TiO2 in the rutile structure with Ti partially replaced by Ba and Ta (1 and 2, respectively, in 8 formula units), lowest arrangement found, stress-free, space group Cm by r2SCAN+rVV10 (remark: not checked against measurements; the rutile cell is probably only metastable; the rutile cell is partly reconstructed) -> effective coordination number of Ti 4.6, largest titanium shift from the ideal position 0.78 Å, avg. bond distance for Ba 2.562 Å, length of the shortest bond to any barium atom 2.493 Å, effective coordination number of Ba 5.4, largest barium shift from the ideal position 0.66 Å
(101) surface of α-cristobalite SiO2 with 4.9 NH2 groups per nm², band of the umbrella of CH3 bonded to N (3 modes per cell) at the reacting site after the step N-H* + Hf(NEtMe)4 → N-Hf(NEtMe)3* + HNEtMe, 1.6 nm² cell by rev-vdW-DF2 (remark: such values missed their lab check in r2SCAN+rVV10; one of several forms of this termination; the product may have lower forms) -> mean harmonic wavenumber weighted by IR intensity 1396 1/cm